Simulation summary

Crystal; System; Theory; Remark; E_IS − E(DB⁰) − E(H2O, gas) [eV]; TS energy referenced to the separated reactants, neutral dangling bond and gas-phase H2O [eV]; ΔE_FS vs. DB⁰ + H2O(g) [eV]
threefold-coordinated C atom on a top-layer Si site (three C neighbors, one dangling bond) near the polar 4H-SiC/SiO2 interface in model 4; 0.9 Å into the 4H-SiC from interface 1, the Si face, (0001), of 4H-SiC against SiO2, total charge 0, reaction: C• + H2O → C-OH + H; LC-ωPBE; "one path at one site in one model; not checked against measurements"; 0.18; 2.72; 1.57